Calculated properties

At the DFT-HSE06 level, interstitial Cd in diamond cubic Si (Fd-3m) (charge +1, spin 1/2, about Td symmetry, nucleus: Si with 4 Si at 2.34 to 2.35 Å, 4.88 Å from the atom with the most spin, mean of 4 alike) (remark: this charge is never the stable one; probably depends on the cell's size; the isotropic part lacks core polarization) shows a ²⁹Si isotropic hyperfine coupling constant of -67.9 MHz and a b(²⁹Si) (A∥ = a + 2b) of -4.41 MHz.
At the PBEsol on HSE06 geometries level, the B_Si-Sn_Si complex in α-quartz SiO2 (charge 0, spin 1/2, about C1 symmetry, nucleus: Si with 4 O at 1.61 to 1.63 Å, 3.86 Å from the atom with the most spin) (remark: the isotropic part lacks core polarization) shows a ²⁹Si isotropic hyperfine coupling constant of 1.02 MHz and a b(²⁹Si) (A∥ = a + 2b) of -0.18 MHz.
At the PBEsol on HSE06 geometries level, the B_C-O_C complex in 4H-SiC (4H polytype, charge 0, spin 1/2, on the hexagonal site of C and the quasi-cubic site of C, about Cs symmetry, nucleus: Si with 4 C at 1.88 to 1.89 Å, 2.91 Å from the atom with the most spin) (remark: the isotropic part lacks core polarization) shows a ²⁹Si isotropic hyperfine coupling constant of -16.4 MHz and a b(²⁹Si) (A∥ = a + 2b) of -1.80 MHz.
According to DD-PBE0 on HSE06 geometries, interstitial Ti in beta-Si3N4 (P63/m) (charge 0, spin 1, about Ci symmetry, nucleus: Si with 4 N at 1.74 to 1.76 Å, 2.71 Å from the atom with the most spin, mean of 2 alike) (remark: this charge is never the stable one; the isotropic part lacks core polarization) has a ²⁹Si isotropic hyperfine coupling constant of 11.2 MHz and a b(²⁹Si) (A∥ = a + 2b) of 1.09 MHz.